wurtzite aluminium antimonide, -1.5% biaxial strain in the (0001) plane / DD-PBE0 / calculated smallest direct gap: 1.627 eV [experiment: unstrained AlSb (F-43m): smallest direct gap 2.3 eV (300 K)]